C (Fd-3m), B on C's site next to S on C's site, charge 0, spin 1/2, about Cs symmetry, nucleus: C with 4 C at 1.53 to 1.56 Å, 2.47 Å from the atom with the most spin, mean of 2 alike by PBEsol on HSE06 geometries → A_iso(¹³C) 44.2 MHz, b(¹³C) (where A∥ = a + 2b) 0.75 MHz, Voronoi atomic spin population ρ 0.021 electrons
4H-CSi (P63mc), Rh replacing Si, 4H polytype, charge -2, spin 3/2, on the hexagonal site of Si, about C3v symmetry, nucleus: C with 4 Si at 1.87 to 1.91 Å, 4.79 Å from the atom with the most spin, mean of 3 alike by PBEsol on HSE06 geometries → A_iso(¹³C) 3.94 MHz, b(¹³C) (where A∥ = a + 2b) 0.51 MHz, Voronoi atomic spin population ρ 0.015 electrons
cubic BN, C replacing N complexed with C replacing N, charge +1, spin 1/2, about C2v symmetry, nucleus: C with 3 B at 1.57 to 1.59 Å, part of the defect and with the most spin, mean of 2 alike by PBEsol on HSE06 geometries → A_iso(¹³C) 6.57 MHz, b(¹³C) (where A∥ = a + 2b) 12.4 MHz, Voronoi atomic spin population ρ 0.102 electrons
beta-N4Si3, C replacing Si complexed with Mg replacing Si, charge -1, spin 1/2, about C1 symmetry, nucleus: C with 3 N at 1.31 to 1.42 Å, part of the defect, 2.65 Å from the atom with the most spin by DD-PBE0 on HSE06 geometries → A_iso(¹³C) 0.09 MHz, b(¹³C) (where A∥ = a + 2b) 0.65 MHz, Voronoi atomic spin population ρ -0.001 electrons